Simulation summary

DFT (PBEsol) gives substitutional As on the O site ($\mathrm{As_{O}}$) in perovskite potassium tantalum oxide (1/24 substitution) (remark: doubtful: a label or description may not fit the structure that was computed) a mean distance from the doped site to its 2 nearest neighbours of 2.461 Å and a change in volume per atom of 8.598 %.

DFT (r2SCAN) predicts that Ga substituting for Si (next to 2 C) in Si4C3Ge in Pmm2 (1 in 16) (remark: doubtful) has a mean distance from the doped site to its 2 nearest neighbours of 2.036 Å.

DFT (PBEsol) gives P substituting for O (site 1 of 3) in Ta2O5 in C2/m (20% P) a mean distance from the doped site to its 2 nearest neighbours of 2.447 Å.

DFT (PBE) gives I at a substitutional site ($\mathrm{I_{Te}}$) in trigonal Te (tellurium) in #152 (1/27 substitution) a mean distance from the doped site to its 2 nearest neighbours of 3.248 Å.